First-principles data

wurtzite Al<sub>0.75</sub>Sc<sub>0.25</sub>N alloyed with Gd at 12.5% of the cation sites (unstressed, disorder represented by a single Al<sub>30</sub>Sc<sub>12</sub>Gd<sub>6</sub>N<sub>48</sub> quasirandom cell) was studied in r²SCAN, where its static permittivity perpendicular to c (at fixed strain) equals 10.22 and its static permittivity along c (at fixed strain) equals 14.28. Within r2SCAN+rVV10, a rearranged form of bare monoclinic HfO2(001), after adsorbing 8.5 HBr per nm² (1.05 nm² cell) (remark: a rebuilt layer, which a real surface needn't reach) is found to have a mean Bader charge (added Br bonded to 1 Hf) of -0.61 e and a mean Br-Hf bond length (added Br bonded to 1 Hf) of 2.610 Å. A surface Si atom (bonded to 3 Si, and to O of the adsorbate; level with the adsorbate-free surface's top heavy atom) beside reacted HCOOH (turned into CH3O2 (with H from the slab, on Si)) on Si(100)-(2×1), with one H on each dimer atom (coverage 0.85 per nm²) was studied in r2SCAN+rVV10 (remark: other products may be lower), where its shortest bond length Si-Si equals 2.35 Å, its longest bond length Si-Si equals 2.43 Å and its bond length Si-O (to the adsorbate) equals 1.67 Å. Within r²SCAN, a Ga atom (bonded to 4 O; 3.96 Å from the defect) at an O vacancy holding one H (charge +1; as H on metal; the missing O was bonded to 4 Zn; nearest metals Zn at 1.8 Å, Zn at 2.0 Å, Zn at 2.5 Å, Zn at 3.0 Å and Ga at 3.0 Å) in amorphous Ga-Zn oxide (Ga:Zn = 1:2) (remark: such values missed their lab check; a learned potential made the glass) is found to have a quadrupole coupling C_Q of ⁷¹Ga of 25.6 MHz and a field-gradient asymmetry η of 0.73. The reaction MoCl5 → MoCl5* (between the inhibitors) at a full inhibitor layer of butanethiol (bound by BuSH → C4H9S* + ½ H2; 5.7 per nm²), less one molecule per cell, on bare ruthenium(0001) (in-plane cell area 1.57 nm²) was studied in r2SCAN+rVV10 (remark: not checked against measurements; the inhibitors move aside, over an unknown barrier), where its reaction energy (from the separated reactants to the adsorbed products) equals -3.54 eV. An O atom (bonded to 2 In and 1 Ga; 3.89 Å from the defect) at an O vacancy (charge +2; the missing O was bonded to 3 In; nearest metals In at 2.3 Å, In at 2.5 Å, In at 2.7 Å, Ga at 3.2 Å and Ga at 3.6 Å) in amorphous InGaZnO4 of low density (4.75 g/cm³) was studied in r²SCAN (remark: not checked against measurements; a learned potential made the glass; without the cell's charged background, about 0.2 eV higher per unit of positive charge; with the core hole its sign may differ), where its initial-state O 1s binding-energy shift (relative to its element's mean in the defect-free film) equals 0.56 eV and its initial-state O 1s binding-energy shift (relative to the same atom without the defect) equals 0.19 eV. Within r2SCAN+rVV10, the reaction O-H* + SnCl4 → O-SnCl3* + HCl on methyl-terminated amorphous SiO<sub>2</sub> with residual OH (2.8 Si-CH<sub>3</sub> and 1.4 OH per nm²), a model of SiOCH (in-plane cell area 1.45 nm²) (remark: one patch of a glass that a learned potential made; the slab may have a lower form) is found to have a Bader charge of the reacting O atom at the transition state of -1.45 e, a Bader charge of the reacting H atom at the transition state of 0.51 e, a Bader charge of the reacting Sn atom at the transition state of 2.20 e and a Bader charge of the reacting Cl atom at the transition state of -0.54 e. the reaction Mo((CH3)3CN)2Cl* → Mo((CH3)3CN)2* + Cl* on Mo(110) was studied in harmonic transition-state theory on r2SCAN+rVV10//rev-vdW-DF2 (remark: the same calculation in rev-vdW-DF2 missed its lab check on barriers; a ligand is bound by another atom than usual; the barrier may be too low, as DFT didn't follow the whole path), where its log10 of the backward rate constant in s⁻¹ (300 °C, per site at unit coverages) equals 2.0. A Cl atom (bonded to Al and 2 Ru of the surface; one of 3 alike) of reacted Si2Cl6 (split into Cl3Si2 (on Ru) and 3 × Cl (on Al and Ru)) on clean (110)-oriented RuAl surface (θ = 1.00 nm⁻²) was studied in PBEsol ΔSCF on r2SCAN+rVV10 geometries (remark: its lab check passed, but had no case like this; other products may be lower), where its core-level Cl 2p3/2 binding energy (from the Fermi level, calibrated to one measured line) equals 199.10 eV. A substitutional carbon impurity at the aluminum site neighboring an interstitial hydrogen atom (C<sub>Al</sub>–H<sub>i</sub>) in α-Al<sub>2</sub>O<sub>3</sub> (space group #167) (charge +2, C1 symmetry, local vibrational mode: the 3rd highest of 6) was studied in RPBE at r2SCAN's lattice (remark: its lab check passed, but had no case like this; may depend on the cell's size and k-points), where its harmonic wavenumber equals 1456 cm-1. the reaction Ni(CH3CH(CH3)NC(CH2)NCH(CH3)CH3)* → Ni* + CH3CH(CH3)NC(CH2)NCH(CH3)CH3* on Ni/Si-terminated NiSi(111) was studied in RPBE//rev-vdW-DF2 (remark: this method puts whole depositions too far uphill), where its reaction energy (each species adsorbed separately) equals 0.10 eV. gaseous PtCp(OH)⁺ (doublet, cation of: (cyclopentadienyl)(hydroxo)platinum) was studied in ωB97X-D3(BJ), where its zero-point energy equals 2.677 eV.